DFT (r2SCAN) gives WMn4Ni [P4/mmm] a mean atomic volume of 14 Å³/atom. PBE linear response, mean field predicts that rhombohedral FeCo₃NiAl₃ [R3̄m, No. 166] (transition: Curie) has a Curie temperature TC in the mean-field approximation (linear-response method) of 845 K. DFT (r2SCAN) gives tetragonal Li₂Mn₂OSe₂ [I4/mmm, No. 139] a largest atomic magnetic moment of 3.95 μB, a saturation magnetization of 0.00 T and a min(E_non-FM) − EFM of -156.4 meV per magnetic atom. r2SCAN+U predicts that monoclinic MnVO₃ [Cc, No. 9] has a net magnetic moment μ of 0.0 μB per atom. DFT (r2SCAN) gives tetragonal CsIO₄ [I4₁/a, No. 88] a clamped-ion permittivity ε∞ computed with the r2SCAN functional of 2.55. optB86b-vdW predicts that rhombohedral Si₆HBr [R3m, No. 160] has a net magnetic moment μ of 0.0 μB per atom. DFT (PBE) predicts that hexagonal RbLuO₂ [P6₃/mmc, No. 194] has a calculated band-gap energy of 3.4 eV. hybrid DFT (HSE06) gives hexagonal BaMg₄GeAs₂ [P6₃/mmc, No. 194] a calculated direct band gap of 1.46 eV.